Task: estimate the PBEsol on HSE06 geometries result for Sc on Al's site next to Zr on Al's site in wurtzite AlN (P63mc) (charge 0, spin 1/2, about C1 symmetry).
Answer: total spin population on the Al atoms 0.17 electrons, total spin population on the N atoms 0.27 electrons, total spin population on the Sc atoms 0.28 electrons and total spin population on the Zr atoms 0.29 electrons